First-principles data

GGA-PBEsol predicts that tetragonal AlGaFe [I4mm] (remark: without LO-TO splitting) has a highest phonon wavenumber at q = 0 (without LO–TO splitting) of 377 cm-1.

GGA-PBEsol gives V3GaC [Pm-3m] (remark: without LO-TO splitting) a highest phonon wavenumber at q = 0 (without LO–TO splitting) of 786 cm-1.